When VNb7 (No. 123) is calculated with r²SCAN, the K0 is 176 GPa.
We ran r²SCAN on PbNbF6 (No. 225) and found that its atomic volume is 22 Å³/atom.
When Y2NiO4 (I4/mmm) is calculated with GGA-PBEsol, the atomic volume is 12 Å³/atom.
When SrLaCuS3 (Cmcm) (+1.6% uniaxial strain along [010]) is calculated with r²SCAN, the strain-induced change in total energy is 0.891 meV atom⁻¹ and the longitudinal stress in uniaxial tension (+) or compression (−) is 0.845 GPa.
When CF2O3S2 (No. 152) is calculated with rev-vdW-DF2 (remark: doubtful), the CBM effective mass is 3.41 m0.
We ran SCAN+rVV10 on SnSTe (No. 11) and found that its atomic volume is 29 Å³/atom.
We ran r²SCAN on ordered Sn0.5Si0.5N (No. 46) (at 10 GPa) and found that its lattice parameter along the a axis is 5.381 angstrom, its b-axis lattice constant is 7.329 angstrom, its c-axis lattice parameter is 4.815 angstrom, its density ρ is 6.114 g/cm^3, its mean nearest-neighbour distance is 1.854 angstrom and its shortest N nearest-neighbour distance is 1.704 angstrom.
When C2H8N2 (P21/c) (at 2 GPa) is calculated with DD-r2SCANH, the theoretical band gap is 8.0 eV.
When Si2H4O2SSe (No. 7) (at 1 GPa) is calculated with r2SCAN+D3(BJ), the atomic volume is 13 Å³/atom.
We ran vdW-DF-cx on ordered Zn1.5Cd0.5SnO3 (No. 99) (remark: doubtful: it includes the strain energy of another functional's geometry) and found that its E_f is -1.2 eV/atom.
We ran r²SCAN on LaRu2GeSi (No. 107) and found that its lattice parameter along the a axis is 4.266 angstrom, its c-axis lattice parameter is 10.06 angstrom, its density ρ is 8.010 g/cm^3, its mean nearest-neighbour distance is 2.564 angstrom, its shortest Ru nearest-neighbour distance is 2.369 angstrom and its longest center-to-vertex distance in the Ru coordination polyhedron is 2.450 angstrom.
We ran HSE on KNaBeGeCl6 (No. 146) (ε_biax = +2% in the (0001) plane, all other strains zero) and found that its theoretical smallest valence-to-conduction band gap at the same k-point is 5.347 eV, its strain-induced change in total energy is 1.682 meV atom⁻¹ and its direction-averaged in-plane stress σip (positive for tension) is 0.523 GPa.
When WMo2S2Se2Te2 (No. 156) (P3m1 configuration, 8% heteroatomic pairs) is calculated with rVV10, the atomic volume is 22 Å³/atom.
We ran GGA-PBEsol on Na3Cu3As2Se2S6 (No. 1) (fixed Na3Cu3P2Se2S6 cell) (remark: doubtful) and found that its orientationally averaged effective hole mass (harmonic average) is 1.086 m0.
When W3C2 (No. 63) is calculated with HISS, the theoretical band gap is 0.0 eV.
We ran BEEF-vdW on LaMnGe (No. 129) (ε_[001] = -2%, uniaxial) and found that its magnetization M is 0.6 μB/atom.